Simulation summary

crystal, space group, case, method, remark, result
amorphous Cu80O20, -, melt-quenched, DFT-PBEsol, a learned potential made the glass, typical distance from each O atom to its closest O neighbor 2.91 Å; typical O–Cu distance (closest Cu to each O) 1.86 Å; typical distance from each Cu atom to its closest Cu neighbor 2.41 Å
intact Hf–O bond near the amorphous HfO2/amorphous In2O3 interface, -, "2.0 Å into the amorphous HfO2 from interface 1, total charge 0, reaction: among the atoms of Hf-O + HF, a step that breaks In-O, In-O, In-O, In-O, In-O, Hf-O, Hf-O, Hf-F, Hf-O, Hf-O and Hf-F and forms In-O, In-O, In-O, In-O, Hf-O, Hf-O, Hf-F, Hf-F, Hf-O and Hf-O", DFT (r2SCAN), one path at one site in one model; a more direct path may be much lower; may include a change elsewhere in the stack; not checked against measurements, apparent reaction barrier measured from the isolated neutral site and gaseous HF 0.33 eV
CF2 adsorbed on bare C54-TiSi2(001), -, "coverage 0.64 per nm², intact", r2SCAN+rVV10, "not checked against measurements; a lower site may have been missed; the thin slab distorts; the surface is metastable, as it has a lower form; at best metastable, as a reacted form is lower in r2SCAN+rVV10", Ead (negative values indicate attraction to the surface) -2.81 eV
the reaction MoO2Br2* → MoO2Br* + Br* on Mo(110) precovered with 23.2 B per nm², -, 1.12 nm² cell, optB88-vdW//rev-vdW-DF2, the same calculation in rev-vdW-DF2 missed its lab check on clean surfaces' barriers; it binds differently on the clean surface, "transition-state energy relative to that on the clean surface, both referenced to the gas phase 4.77 eV"
the aqueous cleavage of the Si-N bond of SiF3-NHSiH3 (a cluster model of silicon nitride) by H3PO4 with H3O⁺, -, "3 further explicit waters, etchant at 1 mol/L, its parts already together, associative path", B3LYP-D4/C-PCM, this method missed its lab check; ωB97M-V's Si-N barriers are far below those from measured etch rates, free energy rise between the two structures that determine the ωB97M-V barrier (25 °C) 55.8 kJ/mol
amorphous indium gallium zinc oxide with an atomic ratio of In:Ga:Zn = 3:1:1, -, "H atom (neighbours Ga at 1.63 Å (which has 4 O), In at 2.32 Å (5 O); nearest O at 2.58 and 2.59 Å) at an O vacancy holding one H (charge -1; as H on metal; the missing O was bonded to 3 In and 1 Ga; nearest metals Ga at 1.7 Å, In at 2.4 Å, In at 2.6 Å, In at 2.9 Å and In at 3.4 Å)", HSE06 on r2SCAN geometries, "such values missed their lab check, which had only other elements; a learned potential made the glass; it may ionize in a larger cell; metals trap two of the electrons, and in HSE06 such forms are almost never as stable as charge +1; includes a lasting rearrangement of the glass", ²H quadrupolar coupling constant (C_Q) 0.058 MHz; quadrupole asymmetry parameter η 0.24
gaseous POBr3⁻, -, "doublet, anion of: tribromooxophosphorus", ωB97X-D3(BJ), -, minimum Hirshfeld spin population on any Br atom 0.19; highest Br Hirshfeld spin population 0.28
amorphous In-Ga-Zn oxide (In:Ga:Zn = 1:2:1), -, "O atom (bonded to 1 In and 2 Ga; to 1 In and 3 Ga without the defect; 2.98 Å from the defect) at an O vacancy holding one H (charge -1; as H on metal; the missing O was bonded to 1 In and 2 Ga; nearest metals In at 1.6 Å, Ga at 1.7 Å, Ga at 2.0 Å, Zn at 3.4 Å and In at 3.8 Å)", HSE06 on r2SCAN geometries, "such values missed their lab check; a learned potential made the glass; metals trap two of the electrons, and in HSE06 such forms are almost never as stable as charge +1", ¹⁷O quadrupole coupling C_Q (eQV_zz/h) 4.95 MHz
"shorted PbTiO3-based FeCAP (P4mm phase, (001) orientation) with Pt(001) electrodes", -, "17 cation planes thick, ending in PbO, fcc Pt strained to fit the film, abrupt single-domain model, with Sr in place of all the outermost cations at its top interface, polarized away from the top interface", r2SCAN+rVV10, not checked against measurements, electric field across the film thickness (negative when opposing the polarisation) -2.3 MV/cm
amorphous MoO3 with 4.1 OH per nm² (a model of molybdenum's native oxide), -, "reaction Si(nPr)(OMe)3 → Si(nPr)(OMe)2* + OMe* (Si(nPr)(OMe)3 = trimethoxy(propyl)silane), 1.46 nm² cell", HSE06-D3(BJ)//r2SCAN+rVV10, "r2SCAN+rVV10 missed its lab check on barriers; from a constrained structure, not a true saddle; one patch of a glass that a learned potential made", "ETS − EIS, with the adsorbed state as initial state (IS) 0.90 eV; ETS relative to the separated reactants -0.19 eV"
isolated neutral S–Cl atom pair, -, "ΔE = E_pair − ΣE_atom, lowest electronic state identified", scalar-relativistic Hartree-Fock, not checked against measurements, E_int at R = 0.15 Å 9757.4 eV; E_int at R = 0.2 Å 5615.2 eV; E_int at R = 0.25 Å 3540.9 eV; E_int at R = 0.3 Å 2421.8 eV; E_int at R = 0.35 Å 1761.5 eV; E_int at R = 0.4 Å 1254.2 eV
nickel monoaluminide (NiAl), Pm-3m, "step running parallel to [010] on Al-terminated (100) terraces, single-height unreconstructed steps separated by 11.4 Å terraces on (401), edge termination ranked second in stability by PBEsol at the centre of the chemical potential window, lowest coordination number 6 on Al, surplus of 0.5 Al atoms per period with respect to bulk and terraces", r2SCAN+rVV10 on rescaled PBEsol geometries, such dipoles came out smaller than the few measured ones, step dipole moment per repeat unit (positive when it reduces the work function) -0.119 D
methyl-capped low-cristobalite SiO2(101) with 2.4 trimethylsiloxyl groups and 2.4 OH per nm², -, "etch step (*O)Si(CH3)3 + HCl(g) → (*O)SiCl(CH3)2 + CH4(g) (HCl replacing CH3), 1.63 nm² supercell", transition-state theory on HSE06-D3(BJ)//r2SCAN+rVV10, r2SCAN+rVV10 missed its lab check on barriers, "common logarithm of the reaction frequency per free site in s⁻¹ at 25 °C, gas supplied at 1 Torr -21.5; common logarithm of the reaction frequency per free site in s⁻¹ at 250 °C, gas supplied at 1 Torr -11.3; common logarithm of the reaction frequency per free site in s⁻¹ at 600 °C, gas supplied at 1 Torr -5.8; log10 of the unimolecular rate constant in s⁻¹ at 25 °C, adsorbed state to transition state -19.1; log10 of the unimolecular rate constant in s⁻¹ at 250 °C, adsorbed state to transition state -5.7; log10 of the unimolecular rate constant in s⁻¹ at 600 °C, adsorbed state to transition state 1.3"
wurtzite aluminum nitride, -, "Ta_Al, charge q = 0, 2S = 2, n_def = 1×10²⁰ cm⁻³, direction-averaged", HSE06 (partly with r2SCAN force constants) + T-matrix and Boltzmann transport, the same calculation in r2SCAN missed its lab check; leaves out scattering by the defect's spin or reorientation, 300 K lattice thermal conductivity with phonon MFPs boundary-limited to 20 nm 27.8 W/(m·K); 300 K lattice thermal conductivity with phonon MFPs boundary-limited to 100 nm 53.7 W/(m·K); 300 K lattice thermal conductivity with phonon MFPs boundary-limited to 1000 nm 75.4 W/(m·K)
β-Si3N4(0001) with 6.0 OH/nm² and 6.0 NH/nm², -, "tetrakis(dimethylamido)molybdenum adsorbed, surface cell area 1.50 nm²", optB88-vdW//r2SCAN+rVV10, not checked against measurements; the slab has a lower form, molecular ΔE_ads (negative for binding) -1.05 eV
Ni5Sb2, C2/m, "r2SCAN structure, axes b < c < a", DFT (r2SCAN), -, "resistivity times electron mean free path (same λ for all states, from the directional mean of the conductivity) 10.0 ×10⁻¹⁶ Ω m²"